DFT results

With LDA, we obtain for cubic Rh3Ge (Pm-3m) a K_0 of 270 GPa. With MACE-MPA-0+D3(BJ) (machine-learned potential), we obtain for rhombohedral Sc2Se2Te (R3m) a K_0 of 30 GPa. With MEAM (force field), we obtain for trigonal Fe2Co7Ni (P3m1) a K_0 of 204 GPa. With PET-MAD-S 1.6 (machine-learned potential), we obtain for monoclinic Mg2SnGeN4 (Pc) a K_0 of 138 GPa.